{"formula": "BiAgF4", "sg": "I41/amd", "case": "+1.6% biaxial strain in the (001) plane", "xc": "CAM-B3LYP", "remark": "without LO-TO splitting", "maximum zone-center phonon frequency (no LO-TO splitting) [cm^-1]": 423}
{"formula": "GeSi2", "sg": "I-4m2", "xc": "PET-OMAD-S (machine-learned potential)", "remark": "without LO-TO splitting", "maximum zone-center phonon frequency (no LO-TO splitting) [cm^-1]": 474}